{"compound": "PdPt2Sb2", "space_group": "R-3m, #166", "system": "(11-20)-oriented surface, 8.0 Å film", "method": "r²SCAN+SOC", "remark": "doubtful: it includes the strain energy of another functional's geometry", "surface energy σ [J m⁻²]": 1.18}
{"compound": "In3GaAl2Sb6", "space_group": "P2, #3", "system": "germanium incorporated on the indium sublattice (GeIn) (site 1 of 2), 1 in 6", "method": "PET-OMat-S (machine-learned potential)", "substitution energy [eV]": 0.69}
{"compound": "TaV2Co5", "space_group": "I4/mmm", "system": "(100) surface, 3.6 Å film", "method": "BEEF-vdW", "remark": "doubtful: it includes the strain energy of another functional's geometry", "surface energy σ [J m⁻²]": 2.70}
{"compound": "Ga5Al2Sb7", "space_group": "I-4m2, #119", "system": "tellurium incorporated on the antimony sublattice (TeSb) (site 4 of 4), 1 in 14", "method": "DFT (LDA)", "remark": "doubtful: it includes the strain energy of another functional's geometry", "substitution energy [eV]": 0.38}
{"compound": "Ta4SnC2P", "space_group": "P-6m2, #187", "method": "DFT-HSE06", "density of states within about 0.2 eV of the Fermi energy [states/eV per atom]": 0.318}
{"compound": "Y2InSn2", "space_group": "P4/mbm, #127", "system": "neutral tin-site vacancy (VSn), 30-atom cell, from the pure elements", "method": "optB86b-vdW", "remark": "doubtful: it includes the strain energy of another functional's geometry", "E_form [eV]": 1.32}
{"compound": "GeSb3Se6", "space_group": "P1, #1", "system": "chlorine incorporated on the selenium sublattice (ClSe) (next to 1 Ge and 1 Sb), 1 in 18", "method": "rVV10", "remark": "doubtful: the cells may differ in a second way, such as a distortion that only some of them made, so their differences needn't come from the stated change", "density of states within about 0.4 eV of the Fermi energy [states/eV per atom]": 0.443}
{"compound": "BaPd2InAl", "space_group": "P4/nmm, #129", "system": "(100)-oriented surface, 9.1 Å film", "method": "DFT-HSE06", "work function Φ [eV]": 3.22}
{"compound": "RhSb3S8", "space_group": "R-3m, #166", "system": "ultrathin sheet, 2 layers", "method": "HSE06+D3(BJ)", "density of states within about 0.2 eV of the Fermi energy [states/eV per atom]": 0.365}
{"compound": "Bi4S3Se3", "space_group": "Pmc21, #26", "method": "DFT-PBEsol", "enthalpy of formation [eV/atom]": -0.38}
{"compound": "Mn2Ta2O7", "space_group": "C2/m", "system": "P substituting for Ta, 1 in 6", "method": "MGGAC", "remark": "not the ground state", "total spin moment per cell [Bohr magnetons]": 30, "maximum site-projected spin moment [Bohr magnetons]": 4.606}
{"compound": "Au12CuIn3", "space_group": "Amm2, #38", "system": "neutral gold-site vacancy (VAu) (site 5 of 7), 32-atom cell, from the pure elements", "method": "r²SCAN+SOC", "remark": "doubtful: it includes the strain energy of another functional's geometry", "E_form [eV]": 0.16}